First-principles data

LDA predicts that orthorhombic HfVO₄ (#26) (+0.5% uniaxial deformation along [001]) has a longest distance from Hf to its first shell of neighbours of 2.089 Å.
rev-vdW-DF2 gives trigonal PbZnNCl (#156) ((0001) biaxial strain, ε = +1.5%) a lattice constant a of 3.640 Å, a lattice constant c of 8.111 Å, a density of 5.745 g/cm³, a mean distance to the nearest neighbour of 2.134 Å, a shortest distance from Cl to its first shell of neighbours of 2.462 Å and a longest distance from Cl to its first shell of neighbours of 2.462 Å.
GGA-PBE predicts that hcp Ir ((0001) biaxial strain, ε = -2%) has a lattice constant a of 2.694 Å, a lattice constant c of 4.535 Å, a density of 22.39 g/cm³, a mean distance to the nearest neighbour of 2.694 Å, a shortest distance from Ir to its first shell of neighbours of 2.694 Å and a longest distance from Ir to its first shell of neighbours of 2.750 Å. Experiment gives unstrained Ir (fcc, Fm-3m) a density of 22.4 g/cm³ (293 K).
GGA-PBE predicts that orthorhombic Cu₃AsS₄ ((001) biaxial strain, ε = -1%) has an energy relative to the unstrained cell of 1.916 meV/atom and a mean in-plane stress, positive in tension of -1.515 GPa.
LDA predicts that tetragonal Pb₂ZrSnO₆ (#107) has a volume of 13.7 Å³/atom.
optB88-vdW predicts that 1T-HfSe₂ ((0001) biaxial strain, ε = +1.6%) has a lowest optical phonon at the zone centre (negative if imaginary) of 87.71 cm⁻¹.
PET-OMAD-S (machine-learned potential) gives AgCuI2 (P3m1) a volume of 29.7 Å³/atom.
HSE predicts that orthorhombic LiAlHf₂O₆ (#25) (constrained to the LiAlTi₂O₆ lattice) has a calculated smallest direct gap of 4.658 eV.
rev-vdW-DF2 predicts that monoclinic FeNbTe₄ (#10) has a mean distance from the Te site to its 3 nearest neighbours of 2.702 Å.
rSCAN predicts that cubic FeSi (#198) (constrained to the OsSi lattice) has a net moment of 0.84 μB/atom. As measured, unstrained FeSi (phase not stated) has a saturation moment per atom of 0.1 μB (5 K, disordered alloy, per Fe atom, magnetisation measurements).
GGA-PBEsol gives orthorhombic HfZr₂GeO₈ (#25) a lattice constant a of 3.507 Å, a lattice constant b of 3.519 Å, a lattice constant c of 10.50 Å, a density of 7.197 g/cm³ and a mean distance to the nearest neighbour of 2.008 Å.
GGA-PBEsol predicts that tetragonal KNiPS₄ (#136) has a mean electron mass of 1.04 m_e.
GGA-PBEsol gives trigonal Al₅GaN₆ (#157) a hole mass (harmonic mean over directions) of 0.623 m_e.
LDA predicts that tetragonal Ba₂ScGaO₄F₂ (#139) has a volume of 13.1 Å³/atom.
r2SCAN+D4 predicts that In3P2As (I-4m2) has a hole mass (harmonic mean over directions) of 0.127 m_e, a shear modulus (Hill average) of 32.48 GPa, a Young's modulus (Hill average) of 83.78 GPa, an elastic constant C11 of 117.3 GPa and an elastic constant C12 of 29.75 GPa.
AM05 predicts that YAlN2 (R-3m) has an energy of formation of -1.50 eV/atom.
GGA-PBE predicts that tetragonal CsPbClBr₂ (#123) (-3% uniaxial deformation along [100]) has a mean electron mass of 0.23 m_e.
LDA gives rhombohedral CuAlCr₂Se₆ (#146) a net moment of 0.47 μB/atom.
GGA-PBE gives monoclinic SiGeN₂O (#9) (+1% uniaxial deformation along [100]) a calculated smallest direct gap of 3.568 eV.
PET-OMat-S (machine-learned potential) gives orthorhombic Ga₃AlP₂Sb₂ (#42) an energy of formation of -0.24 eV/atom.
GGA-PBEsol predicts that orthorhombic TiSi (#65) (-0.8% uniaxial deformation along [001]) (remark: without LO-TO splitting) has a top optical phonon of 371 cm-1.
HSE gives a sheet of Ga₂TeSe (biaxially strained in plane by +1%) (remark: doubtful) an ionization energy of 6.01 eV.
MACE-MPA-0+D3(BJ) (machine-learned potential) gives monoclinic SnSSe (#10) a volume of 23.8 Å³/atom.
PET-OMat-S (machine-learned potential) predicts that Hf2VNbO8 (Pmm2) has a volume of 10.9 Å³/atom.
GGA-PBEsol predicts that orthorhombic Mg₂Zn₃O₅ (#44) has a longest distance from Zn to its first shell of neighbours of 1.982 Å.
PW91 gives tetragonal W₂CoAl₅ (#123) (+1.5% axial strain along [100] at fixed cross-section) a net moment of 0.20 μB/atom.
GFN1-xTB (tight binding) predicts that cubic Ti₂AlO₄ (#227) (under an applied pressure of 12 GPa) has a density of states within about 0.4 eV of the Fermi level of 1.105 states/eV per atom.
GGA-PBEsol predicts that GeSb2Se4 (I-4m2) (at 3 GPa) has a lattice constant a of 5.570 Å, a lattice constant c of 10.94 Å, a density of 6.186 g/cm³ and a mean distance to the nearest neighbour of 2.742 Å.
rev-vdW-DF2 gives trigonal WSSe (#164) (P-3m1 atomic arrangement with 15% mixed pairs) a density of 8.478 g/cm³, a mean distance to the nearest neighbour of 2.482 Å, a lattice constant a of 3.233 Å and a lattice constant c of 25.51 Å.
PET-OMAD-S (machine-learned potential) predicts that tetragonal GeZnTe₂ (#140) has an energy of formation of 0.12 eV/atom.
PET-OMat-S (machine-learned potential) gives tetragonal AlSnTe₂ (#123) an energy of formation of -0.19 eV/atom.
GGA-PBEsol predicts that BaCaFe2O6 (P4/mmm) (no spin) has a volume of 10.8 Å³/atom.